With DFT-HSE06, we obtain for N replacing S (next to 1 Cd and 3 Mg) in Cd3Mg2S3Se2 (Cm) (1 in 9) a substitution energy of 4.73 eV. Calculations on the (110) face of GaHf2Nb (P4/mmm) (9.7 Å film) with DFT-r2SCAN yield a workfunction of 4.38 eV. Calculations on the (001) face of Pd4Si2Sr (P42/mnm) (9.4 Å film) with DFT-HSE06 (remark: doubtful: it includes the strain energy of another functional's geometry) yield an E_surf of 1.36 J/m^2. With PET-MAD-S 1.6 (machine-learned potential), we obtain for Ba6GaSb2 (P-62m) a C44 of 15.08 GPa, a Poisson's ratio ν_H in the Hill approximation of 0.271, a longitudinal sound speed in the polycrystalline material of 2.910 km s⁻¹, an isotropic aggregate V_S of 1.632 km s⁻¹ and an elastic Debye temperature θ_D of 155.4 K. With BEEF-vdW, we obtain for As replacing S (site 3 of 4) in Nb2ReS8Ta (Imm2) (1 in 16) a DOS within ~0.4 eV of E_F of 0.436 states/eV per atom. Calculations on a neutral Se vacancy (site 1 of 2) in AsCu5Se6 (C2/m) (36-atom cell, from the pure elements) with DFT-r2SCAN yield a formation energy E_f of 0.71 eV. With HSE03, we obtain for the (110) face of MgS3Y2 (I4/mmm) (10.7 Å film) a DOS within ~0.2 eV of E_F of 0.316 states/eV per atom. With r²SCAN+D3(BJ), we obtain for monoclinic 1T'-tungsten telluride an average layer-to-layer distance of 7.129 Å. Calculations on Pb substituting for Sb in Zr5RuSb3 (P63/mcm) (1 in 12) with DFT-PBEsol yield a substitution energy of 0.75 eV. Calculations on a neutral Zr vacancy in Zr2TaNbTe8 (P-3m1) (36-atom cell, from the pure elements) with BEEF-vdW (remark: doubtful: it includes the strain energy of another functional's geometry) yield a formation energy E_f of 4.37 eV. With SG4, we obtain for Ge3NZr5 (P63/mcm) a DOS within ~0.4 eV of E_F of 0.467 states/eV per atom. With DFT-r2SCAN, we obtain for a neutral native N interstitial in Ga2N4SnZn (Pmm2) (32-atom cell, from the pure elements) a formation energy E_f of 3.70 eV. With vdW-DF-cx, we obtain for the (100) surface of Rb2CrCl4 (I4/mmm) (9.9 Å film) a DOS within ~0.2 eV of E_F of 0.162 states/eV per atom, a spin polarisation of the electronic states near the Fermi level of 100 % and a maximum local spin moment of 3.802 Bohr magnetons. With DFT-PBEsol, we obtain for the (100) face of Au2GaSrZn (I-4m2) (8.6 Å film) an E_surf of 0.94 J/m^2. Calculations on HfN6Ta3 (P21/m) with r²SCAN+SOC yield a DOS within ~0.4 eV of E_F of 0.217 states/eV per atom. Calculations on Y replacing In in Bi2Te3-type diindium tritelluride (R-3m) (1 in 14) with DFT-r2SCAN (remark: doubtful: the cells may differ in a second way, such as a distortion that only some of them made, so their differences needn't come from the stated change) yield a DOS within ~0.4 eV of E_F of 0.157 states/eV per atom. Calculations on Hf replacing Ti in cubic titanium trialuminide (1 in 8) with r²SCAN+D3(BJ)-ATM yield a DOS within ~0.4 eV of E_F of 0.498 states/eV per atom. Calculations on GeTe3Ti (R-3) with DFT (LDA) yield an enthalpy of formation of -0.37 eV atom⁻¹. With DFT-r2SCAN, we obtain for PdPtTi (Pnma) a DOS within ~0.4 eV of E_F of 0.594 states/eV per atom. With DFT (LDA), we obtain for a two-dimensional structure of GeSeTe (Pmm2) (3 layers) a theoretical band gap of 0.00 eV. Calculations on the (010) face of Br4CsCu2Li (I222) (12.5 Å film) with HISS+SOC yield a theoretical minimum direct band gap of 4.589 eV. With HISS, we obtain for the (110) face of N3O2Zr8 (C2/m) (11.0 Å film) a DOS within ~0.2 eV of E_F of 0.368 states/eV per atom. With DFT-r2SCAN, we obtain for Sr2Au4InGa3 (P-4m2) a DOS within ~0.4 eV of E_F of 0.419 states/eV per atom. With r²SCAN+SOC, we obtain for a neutral Mo vacancy (site 5 of 5) in Mo12PtSi3 (Pmmm) (32-atom cell) a DOS within ~0.4 eV of E_F of 0.583 states/eV per atom.